DFT (PBEsol) gives the (110) face of PbCa [#123] (10.1 Å slab) a surface formation energy of 0.54 J m-2.